{"formula": "Cu5Ge", "sg": "R32", "xc": "DFT (r2SCAN)", "formation energy [eV per atom]": 0.0}
{"formula": "BeHg2Se2Te", "sg": "P3m1", "xc": "DFT (LDA)", "remark": "doubtful: it includes the strain energy of another functional's geometry", "formation energy [eV per atom]": -0.3}
{"formula": "SrNi2Ga2", "sg": "P4/nmm", "xc": "MACE-MPA-0 (machine-learned potential)", "formation energy [eV per atom]": -0.4}
{"formula": "BiGaO2S", "sg": "P4mm", "xc": "DFT (r2SCAN)", "formation energy [eV per atom]": -1.4}
{"formula": "H2CdF4", "sg": "C2/m", "xc": "r2SCAN-L", "remark": "doubtful: it includes the strain energy of another functional's geometry", "formation energy [eV per atom]": -1.9}
{"formula": "C16H20S2", "sg": "P-1", "xc": "DFT (LDA)", "remark": "doubtful: it includes the strain energy of another functional's geometry", "formation energy [eV per atom]": -0.1}
{"formula": "TiCuB", "sg": "R-3m", "xc": "DFT (LDA)", "remark": "doubtful: it includes the strain energy of another functional's geometry", "formation energy [eV per atom]": -0.4}
{"formula": "Cu2FeAl", "sg": "Fm-3m", "xc": "TM", "remark": "not the ground state", "formation energy [eV per atom]": 0.0}
{"formula": "Ca2RuAg3O6", "sg": "C2/m", "xc": "DFT (r2SCAN)", "formation energy [eV per atom]": -1.6}
{"formula": "FeOI", "sg": "P2/c", "xc": "vdW-DF-C09", "remark": "doubtful: it includes the strain energy of another functional's geometry", "formation energy [eV per atom]": -1.1}
{"formula": "TaCoNi", "sg": "Cmcm", "xc": "hybrid DFT (HSE06)", "formation energy [eV per atom]": 0.0}
{"formula": "Ti3VTe6", "sg": "R-3", "xc": "vdW-DF-cx", "remark": "doubtful: it includes the strain energy of another functional's geometry", "formation energy [eV per atom]": -0.6}
{"formula": "InBi", "sg": "P-6m2", "xc": "AM05", "formation energy [eV per atom]": 0.1}
{"formula": "CaRhPdGe2", "sg": "I-4m2", "xc": "DFT-PBEsol", "formation energy [eV per atom]": -0.8}
{"formula": "Nb2Co2GaBi", "sg": "I-42d", "xc": "DFT-PBEsol", "formation energy [eV per atom]": -0.2}
{"formula": "CsKOsO4", "sg": "I-4", "xc": "DFT (r2SCAN)", "formation energy [eV per atom]": -1.5}
{"formula": "Cu2GeSeS2", "sg": "Cc", "xc": "SOGGA", "formation energy [eV per atom]": -0.3}
{"formula": "CuIn3", "sg": "Pm-3m", "xc": "SCAN", "remark": "doubtful: it includes the strain energy of another functional's geometry", "formation energy [eV per atom]": 0.2}
{"formula": "Ti2TaVGe2", "sg": "Immm", "xc": "DFT (r2SCAN)", "formation energy [eV per atom]": -0.6}
{"formula": "Rb2PdNiH6", "sg": "P-3m1", "xc": "DFT (r2SCAN)", "formation energy [eV per atom]": -0.2}
{"formula": "PbSn5Se6", "sg": "C2/m", "xc": "MACE-MPA-0 (machine-learned potential)", "formation energy [eV per atom]": -0.5}
{"formula": "Ti4WCu3", "sg": "P4/mmm", "xc": "DFT (r2SCAN)", "formation energy [eV per atom]": -0.1}
{"formula": "Pd9HfPb2", "sg": "P-3m1", "xc": "mBEEF", "remark": "doubtful: it includes the strain energy of another functional's geometry", "formation energy [eV per atom]": -0.5}
{"formula": "BaZrPbO5", "sg": "C2/c", "xc": "MACE-MPA-0 (machine-learned potential)", "formation energy [eV per atom]": -2.4}
{"formula": "Nb2VReS8", "sg": "Imm2", "xc": "HSE06+D3(BJ)", "formation energy [eV per atom]": -1.1}
{"formula": "Ti2Cu3Ni", "sg": "Cmmm", "xc": "BEEF-vdW", "formation energy [eV per atom]": 0.0}
{"formula": "ZrRh6Ga", "sg": "P4/mmm", "xc": "PET-OMat-S (machine-learned potential)", "formation energy [eV per atom]": -0.5}
{"formula": "BaSrCaRuO6", "sg": "F-43m", "xc": "hybrid DFT (HSE06)", "remark": "not the ground state", "formation energy [eV per atom]": -2.1}
{"formula": "A15 Cr3Ru", "xc": "DFT (LDA)", "remark": "doubtful: it includes the strain energy of another functional's geometry", "formation energy [eV per atom]": 0.1}
{"formula": "WMo3S2Se4Te2", "sg": "P3m1", "xc": "HSE06+D3(BJ)", "remark": "doubtful: it includes the strain energy of another functional's geometry", "formation energy [eV per atom]": -0.6}
{"formula": "Sn3S3Se2Te", "sg": "P3m1", "xc": "r2SCAN+D3(BJ)", "formation energy [eV per atom]": -0.4}
{"formula": "NbMo3S2Se6", "sg": "P3m1", "xc": "DFT-PBEsol", "remark": "doubtful: it includes the strain energy of another functional's geometry", "formation energy [eV per atom]": -0.8}